Q: What does MACE-MPA-0 (machine-learned potential) give for VSi [Cmmm] (on the lattice of TiSi)?
A: The lowest optical phonon at the zone centre (negative if imaginary) is 90.70 cm⁻¹.

Q: What does PBEsol give for wurtzite GaAs [P63mc, No. 186] (-0.75% (0001) biaxial strain)?
A: The lowest optical phonon at the zone centre (negative if imaginary) is 52.71 cm⁻¹.

Q: What does MACE-MPA-0+D3(BJ) (machine-learned potential) give for S1 Sb2 Se1 Te1 [R3m, No. 160] (+1.5% (0001) biaxial strain, out-of-plane dimension fixed)?
A: The lowest optical phonon at the zone centre (negative if imaginary) is 54.09 cm⁻¹.

Task: estimate the PBE+D3(BJ) result for Bi1 Sb1 Te2 [P3m1, No. 156].
Answer: lowest optical phonon at the zone centre (negative if imaginary) 21.77 cm⁻¹

Q: What does PET-OMAD-S (machine-learned potential) give for zinc-blende ZnS ([001] axis strained by +1.6%, remaining dimensions unchanged)?
A: The lowest optical phonon at the zone centre (negative if imaginary) is 269.7 cm⁻¹.

Q: What does PBE give for Si1 Ti1 [Cmmm, No. 65]?
A: The lowest optical phonon at the zone centre (negative if imaginary) is 123.7 cm⁻¹.

Q: What does PBEsol give for Ge1 Si2 [Imm2, No. 44] (at 2 GPa)?
A: The lowest optical phonon at the zone centre (negative if imaginary) is 94.19 cm⁻¹.

Q: What does PBEsol give for ScInN2 [C2/m] (+1.5% shear strain between [001] and [010])?
A: The lowest optical phonon at the zone centre (negative if imaginary) is 123.6 cm⁻¹ and the mean electronic relative permittivity is 9.576.

Q: What does MEAM (force field) give for hcp Rh [P63/mmc] (at 3 GPa)?
A: The lowest optical phonon at the zone centre (negative if imaginary) is 173.4 cm⁻¹.

Task: estimate the SevenNet-l3i5 (machine-learned potential) result for ordered SrZrS0.5Se2.5 [Amm2, No. 38].
Answer: lowest optical phonon at the zone centre (negative if imaginary) -74.00 cm⁻¹

Q: What does PET-OMat-S (machine-learned potential) give for Fe1 La2 O4 [I4/mmm, No. 139]?
A: The lowest optical phonon at the zone centre (negative if imaginary) is 29.45 cm⁻¹.

Task: estimate the PET-MAD-S 1.6 (machine-learned potential) result for Mo2 Nb1 W1 [Fm-3m, No. 225].
Answer: lowest optical phonon at the zone centre (negative if imaginary) 163.6 cm⁻¹

Task: estimate the PET-MAD-S 1.6 (machine-learned potential) result for O6 Te1 W1 [Pmm2, No. 25].
Answer: lowest optical phonon at the zone centre (negative if imaginary) -182.5 cm⁻¹

Task: estimate the LDA result for In1 Mo3 Te3 [P63/m, No. 176].
Answer: lowest optical phonon at the zone centre (negative if imaginary) 40.12 cm⁻¹

Task: estimate the PBEsol result for MgGeN2 [P3m1] (+1% biaxial strain in the (0001) plane).
Answer: lowest optical phonon at the zone centre (negative if imaginary) 157.6 cm⁻¹

Task: estimate the PBEsol result for Hf1 N2 V1 [P-6m2, No. 187] (+2.4% (0001) biaxial strain, out-of-plane dimension fixed).
Answer: lowest optical phonon at the zone centre (negative if imaginary) 135.1 cm⁻¹

Q: What does SevenNet-l3i5 (machine-learned potential) give for Ca1 O2 Ru1 Te1 [P4/mmm, No. 123]?
A: The lowest optical phonon at the zone centre (negative if imaginary) is -179.5 cm⁻¹.

Q: What does PBE+D3(BJ) give for a 2D sheet of Bi1 Sb1 Se3 (biaxial strain ε∥ = +4%)?
A: The lowest optical phonon at the zone centre (negative if imaginary) is 43.56 cm⁻¹.

Task: estimate the PBEsol result for altaite (PbTe) (-2.4% uniaxial strain parallel to [001]).
Answer: lowest optical phonon at the zone centre (negative if imaginary) 40.68 cm⁻¹

Task: estimate the LDA result for tetradymite-type Sb2SeTe2 (+2% (0001) biaxial strain).
Answer: lowest optical phonon at the zone centre (negative if imaginary) 50.35 cm⁻¹

Task: estimate the revPBE+D3(BJ) result for ordered InP0.5Sb0.5 [R3m, No. 160].
Answer: lowest optical phonon at the zone centre (negative if imaginary) 35.14 cm⁻¹

Task: estimate the MACE-MPA-0 (machine-learned potential) result for Pt2Ni2GeSi3 [Pm].
Answer: lowest optical phonon at the zone centre (negative if imaginary) 72.53 cm⁻¹

Task: estimate the PET-OMat-S (machine-learned potential) result for Ni1 O8 Sn1 Ta2 [C2/m, No. 12].
Answer: lowest optical phonon at the zone centre (negative if imaginary) 97.78 cm⁻¹

Task: estimate the PBE result for Ca3PF3 [Pm-3m].
Answer: lowest optical phonon at the zone centre (negative if imaginary) -146.0 cm⁻¹, mean electronic relative permittivity 3.518, long-wavelength refractive index (mean over directions) 1.876 and birefringence (extraordinary less ordinary index) 0.000